Simulation summary

1. MnCs₂Br₄ (I4/mmm): HSE06 hybrid DFT (remark: not the ground state) formation energy -1.7 eV per atom
2. In₂Ni₂Mg₃ (R3̄m): HSE06 hybrid DFT formation energy -0.2 eV per atom